Simulation summary

Y3Sc2S7 [C2/m] was studied in r²SCAN, where its bulk modulus equals 86 GPa. Within r2SCAN+rVV10, AgInGa4Te8 [C2, monoclinic] is found to have a bulk modulus of 34 GPa. Within r²SCAN, Nb2Ge [Pnma, orthorhombic] is found to have a bulk modulus of 188 GPa. Within r2SCAN+U, Zn3CoFe8O16 [P-4m2, tetragonal] is found to have a bulk modulus of 184 GPa. Within r²SCAN, Ti3PdO [I4/mcm, tetragonal] is found to have a bulk modulus of 175 GPa. Within r²SCAN, ZrPdSi3 [P2/m] is found to have a bulk modulus of 143 GPa. Within r²SCAN, ZrRhIrGa [I-4m2, tetragonal] is found to have a bulk modulus of 212 GPa. Y3NbO7 [P-1, triclinic] was studied in r²SCAN, where its bulk modulus equals 163 GPa.